Q: What does HISS give for a tungsten dopant on a hafnium site in monoclinic HfO<sub>2</sub> (net magnetization 2 μB (q = -2), 1 μB (q = -3), metastable geometry for q = -3) (remark: one charge is never the lowest (negative U); the same atoms are lower as another defect; this method missed its lab check)?
A: The transition level above valence band (-2/-3) is 6.56 eV and the transition level below conduction band (-2/-3) is 0.02 eV.

Task: estimate the DFT-HSE06 result for interstitial silicon in h-BN (remark: a lower state may be missing; a charge may not be stable; the host's gap may be too narrow; this method missed its lab check).
Answer: transition level above valence band (-2/-3) 5.44 eV and transition level below conduction band (-2/-3) 0.07 eV

Q: What does r2SCAN with HSE06 band edges give for an iridium dopant on a gallium site in zinc indium gallium oxide ZnInGaO<sub>4</sub> in R3m (remark: spin-orbit coupling matters here, and is left out; less sure for a partly filled d or f shell; a charge may not be stable; an unsure finite-size correction; the carriers may be the host's own; the host's gap may be too narrow)?
A: The transition level above valence band (+3/+2) is 0.26 eV and the transition level below conduction band (+3/+2) is 2.77 eV.

Task: estimate the dielectric-dependent range-separated hybrid r2SCAN result for Co interstitial impurity inside a free-standing octahedral (1T) SnS<sub>2</sub> monolayer (remark: the same atoms are lower as another defect; such values missed their lab check).
Answer: transition level above valence band (0/-1) 3.29 eV, transition level below conduction band (0/-1) 0.29 eV and transition level relative to the vacuum level (0/-1) -4.73 eV

Task: estimate the r2SCAN with HSE06 band edges result for interstitial nitrogen in copper oxide Cu<sub>2</sub>O in Pn-3m (remark: a lower state may be missing; spin-orbit coupling matters here, and is left out; the carriers probably lie mostly on the host's atoms).
Answer: transition level above valence band (+1/0) 0.95 eV, transition level below conduction band (+1/0) 1.08 eV, transition level above valence band (0/-1) 1.36 eV and transition level below conduction band (0/-1) 0.67 eV

Q: What does DD-RSH-CAM give for a lead dopant on a tantalum site in B-Ta<sub>2</sub>O<sub>5</sub> in C2/c (remark: spin-orbit coupling matters here, and is left out; this method missed its lab check)?
A: The transition level above valence band (0/-1) is 1.85 eV, the transition level below conduction band (0/-1) is 3.80 eV, the transition level above valence band (-1/-3) is 4.03 eV and the transition level below conduction band (-1/-3) is 1.62 eV.

Task: estimate the DFT-HSE06 result for a manganese dopant on a zirconium site in monoclinic ZrO<sub>2</sub> (lowest-energy configuration for each charge state) (remark: not checked against measurements).
Answer: transition level above valence band (0/-1) 1.92 eV, pressure coefficient of the transition level's height above the valence band (0/-1) 32 meV/GPa and pressure coefficient of the transition level's depth below the conduction band (0/-1) -36 meV/GPa

Task: estimate the G0W0 from r2SCAN + r2SCAN relaxation energies result for a selenium dopant on an oxygen site in sapphire (Al<sub>2</sub>O<sub>3</sub>) (remark: the host's gap may be too narrow; not converged with the cell's size; not checked against measurements).
Answer: transition level above valence band (+1/0) 3.00 eV